Computed values

YBi2O4Cl (P4/mmm, #123) was studied in r2SCAN, where its me* (DOS) equals 0.30 m0, its effective density of states at the conduction band edge at 300 K equals 4.1e+18 cm^-3, its energy separation to the next conduction band equals 2.28 eV, its effective mass of holes equals 1.1 m0, its density-of-states mass md* for holes equals 2.0 m0 and its Nv at 300 K equals 7e+19 cm^-3.